DFT results

| compound | space group | theory | DOS within ~0.4 eV of E<sub>F</sub> [states/eV per atom] |
|---|---|---|---|
| orthorhombic Mg<sub>5</sub>Sc<sub>6</sub>Al | Cmmm, #65 | HISS | 0.660 |